Calculated properties

With rev-vdW-DF2, we obtain for Ta((CH3)3CN) adsorbate on Al3Ta(110) with Al termination a shortest Ta_ads–Ta_surf distance of 2.60 Å, a closest Ta(ads)–Al(surf) contact of 2.72 Å, a closest N(ads)–Al(surf) contact of 1.93 Å, a d_C–C of the adsorbed species of 1.54 Å, an intramolecular Ta–N bond length of the adsorbed species of 1.94 Å and an intramolecular C–N bond length of the adsorbed species of 1.47 Å.